- LuBiO3 [R3c]: MACE-MPA-0 (machine-learned potential) elastic modulus C44 36.81 GPa, Poisson's ratio (Hill) 0.313, isotropic aggregate V_P 3.740 km s⁻¹, transverse elastic wave velocity in the polycrystal 1.952 km s⁻¹, elastic Debye temperature θ_D 261.5 K
- Fe3Ir4Si [I4/mmm]: PET-OMat-S (machine-learned potential) (remark: not the ground state) elastic modulus C44 103.7 GPa, Poisson's ratio (Hill) 0.333, isotropic aggregate V_P 3.937 km s⁻¹, transverse elastic wave velocity in the polycrystal 1.970 km s⁻¹, elastic Debye temperature θ_D 278.0 K
- Ti3Co2Cu2 [I4/mmm]: MACE-MPA-0 (machine-learned potential) elastic modulus C44 88.95 GPa, Poisson's ratio (Hill) 0.332, isotropic aggregate V_P 5.865 km s⁻¹, transverse elastic wave velocity in the polycrystal 2.941 km s⁻¹, elastic Debye temperature θ_D 410.3 K
- YCdAsO [P4/nmm]: MACE-MPA-0 (machine-learned potential) elastic modulus C44 4.97 GPa, Poisson's ratio (Hill) 0.391, isotropic aggregate V_P 3.830 km s⁻¹, transverse elastic wave velocity in the polycrystal 1.619 km s⁻¹, elastic Debye temperature θ_D 203.8 K
- TiCoGe [P-62m]: MACE-MPA-0 (machine-learned potential) elastic modulus C44 101.3 GPa, Poisson's ratio (Hill) 0.326, isotropic aggregate V_P 6.182 km s⁻¹, transverse elastic wave velocity in the polycrystal 3.140 km s⁻¹, elastic Debye temperature θ_D 437.2 K
- NbPt6Zn [P4/mmm]: SevenNet-0 (machine-learned potential) elastic modulus C44 56.85 GPa, Poisson's ratio (Hill) 0.398, isotropic aggregate V_P 4.029 km s⁻¹, transverse elastic wave velocity in the polycrystal 1.662 km s⁻¹, elastic Debye temperature θ_D 223.5 K
- MgInGaSiO6 [R3]: MACE-MPA-0 (machine-learned potential) elastic modulus C44 76.82 GPa, Poisson's ratio (Hill) 0.278, isotropic aggregate V_P 7.280 km s⁻¹, transverse elastic wave velocity in the polycrystal 4.038 km s⁻¹, elastic Debye temperature θ_D 617.5 K
- Nb2TiZr2N5 [R3m]: MACE-MPA-0 (machine-learned potential) elastic modulus C44 146.8 GPa, Poisson's ratio (Hill) 0.330, isotropic aggregate V_P 7.566 km s⁻¹, transverse elastic wave velocity in the polycrystal 3.809 km s⁻¹, elastic Debye temperature θ_D 568.4 K
- UCu2Ge2 [P4/nmm]: PET-OMat-S (machine-learned potential) elastic modulus C44 49.17 GPa, Poisson's ratio (Hill) 0.326, isotropic aggregate V_P 4.003 km s⁻¹, transverse elastic wave velocity in the polycrystal 2.032 km s⁻¹, elastic Debye temperature θ_D 263.7 K
- HfTaAl [P6_3/mmc], using the TiTaAl cell parameters: PET-OMAD-S (machine-learned potential) elastic modulus C44 64.75 GPa, Poisson's ratio (Hill) 0.314, isotropic aggregate V_P 4.785 km s⁻¹, transverse elastic wave velocity in the polycrystal 2.493 km s⁻¹, elastic Debye temperature θ_D 327.2 K
- K5HCl4 [R-3m]: PET-MAD-S 1.6 (machine-learned potential) elastic modulus C44 14.93 GPa, Poisson's ratio (Hill) 0.240, isotropic aggregate V_P 4.120 km s⁻¹, transverse elastic wave velocity in the polycrystal 2.410 km s⁻¹, elastic Debye temperature θ_D 257.2 K
- Hf3FeNi2 [P4/mmm]: PET-OMat-S (machine-learned potential) elastic modulus C44 45.80 GPa, Poisson's ratio (Hill) 0.366, isotropic aggregate V_P 4.069 km s⁻¹, transverse elastic wave velocity in the polycrystal 1.873 km s⁻¹, elastic Debye temperature θ_D 250.4 K
- ordered Co3NiSi0.5Ge1.5 [P3m1]: PET-OMat-S (machine-learned potential) elastic modulus C44 39.79 GPa, Poisson's ratio (Hill) 0.404, isotropic aggregate V_P 5.270 km s⁻¹, transverse elastic wave velocity in the polycrystal 2.112 km s⁻¹, elastic Debye temperature θ_D 316.3 K
- TiCo7 [Fm-3m]: DFT (LDA) elastic modulus C44 165.2 GPa, highest spin moment of any atom 1.310 Bohr magnetons, Poisson's ratio (Hill) 0.285, isotropic aggregate V_P 6.409 km s⁻¹, transverse elastic wave velocity in the polycrystal 3.513 km s⁻¹, elastic Debye temperature θ_D 534.7 K
- cubic Laves phase TaCo2: DFT-PBEsol elastic modulus C44 155.1 GPa, highest spin moment of any atom 0.293 Bohr magnetons, Poisson's ratio (Hill) 0.283, isotropic aggregate V_P 5.791 km s⁻¹, transverse elastic wave velocity in the polycrystal 3.187 km s⁻¹, elastic Debye temperature θ_D 459.5 K
- In3Y3RhCuZn [P-62c]: MACE-MPA-0 (machine-learned potential) elastic modulus C44 56.23 GPa, Poisson's ratio (Hill) 0.312, isotropic aggregate V_P 4.150 km s⁻¹, transverse elastic wave velocity in the polycrystal 2.171 km s⁻¹, elastic Debye temperature θ_D 259.2 K